First-principles data

According to GGA-PBEsol, tetragonal Ti3PtCo2 [No. 123] has an incompressibility of 196 GPa.

At the optPBE-vdW level, tetragonal La3AuGa2 [No. 123] shows an incompressibility of 56 GPa.

According to SevenNet-0+D3(BJ) (machine-learned potential), monoclinic LaPbSOCl [No. 6] has an incompressibility of 40 GPa.

At the PET-OMat-S (machine-learned potential) level, orthorhombic Al3B2As5 [No. 44] shows an incompressibility of 81 GPa.

According to GGA-PBEsol, orthorhombic VTa2NbC4 [No. 65] has an incompressibility of 329 GPa.

According to GGA-PBEsol, MgCu5 [P6/mmm] has an incompressibility of 122 GPa.

At the HSE level, hexagonal YInCO [No. 186] shows an incompressibility of 138 GPa.

At the MACE-MPA-0 (machine-learned potential) level, TaMo8 [I4/mmm] shows an incompressibility of 314 GPa.

At the SevenNet-0 (machine-learned potential) level, trigonal CaCu2Se2 [No. 164] shows an incompressibility of 60 GPa.

At the MACE-MPA-0 (machine-learned potential) level, trigonal CaSnWO6 [No. 149] shows an incompressibility of 100 GPa.

According to GGA-PBEsol, MnNiAl [P4/nmm] has an incompressibility of 204 GPa.

At the GGA-PBEsol level, rhombohedral SrAu2Ga [No. 166] shows an incompressibility of 62 GPa.

According to PET-OMat-S (machine-learned potential), trigonal SrPtWO6 [No. 149] has an incompressibility of 94 GPa.

According to GGA-PBEsol, tetragonal Cs5AuBr4 [No. 139] has an incompressibility of 12 GPa.

According to MACE-MPA-0 (machine-learned potential), monoclinic KRb3AuICl2 [No. 6] has an incompressibility of 14 GPa.

At the MACE-MPA-0 (machine-learned potential) level, monoclinic Sr2AgSn3 [No. 8] shows an incompressibility of 33 GPa.

According to MACE-MPA-0 (machine-learned potential), SrCaAuAs [F-43m] has an incompressibility of 40 GPa.

According to r2SCAN+rVV10, trigonal Hf2SnSe4Te2 [No. 156] has an incompressibility of 31 GPa.

At the PET-OMAD-S (machine-learned potential) level, cubic beryllium oxide [No. 223] shows an incompressibility of 170 GPa. Experimentally, BeO (P63mc) has a bulk modulus of 224.4 GPa (ground-state structure, not zinc-blende).

According to rVV10, orthorhombic Sc4Se3SCl4 [No. 42] has an incompressibility of 33 GPa.

According to PET-OMat-S (machine-learned potential), trigonal Cs2ThBr6 [No. 164] has an incompressibility of 7 GPa.

At the PET-OMat-S (machine-learned potential) level, HfTi5C6 [P-3m1] shows an incompressibility of 240 GPa.

At the GGA-PBEsol level, Cd6ZnTe7 [R3m] shows an incompressibility of 42 GPa.

At the PET-MAD-S 1.6 (machine-learned potential) level, Ti2Ir3RhSn2 [C222] shows an incompressibility of 205 GPa.